Simulation summary

MgLaLuS4 [I4mm, no. 107] by PBEsol => volume 21 Å³/atom
HfC (hafnium carbide) [P3m1, no. 156] by LDA => volume 15 Å³/atom
Mn2CoNi [Pmmm, no. 47] by MEAM (force field) => volume 12 Å³/atom
LiBi [P4/mmm, no. 123], +2.4% uniaxial deformation along [100] by MACE-MPA-0 (machine-learned potential) => volume 24 Å³/atom